- Hf₅AlRh₄ (P4/mmm, tetragonal): PBEsol V/N 17 A^3/atom
- CaLa2CoBi (Imma), +0.5% biaxial strain in the (001) plane: PBEsol V/N 28 A^3/atom
- CaFe₂C₂ (I4/mmm, tetragonal): PBEsol V/N 12 A^3/atom
- Na₄SrTe₂F₂ (P4/mmm, tetragonal), at a pressure of 1 GPa: rev-vdW-DF2 V/N 28 A^3/atom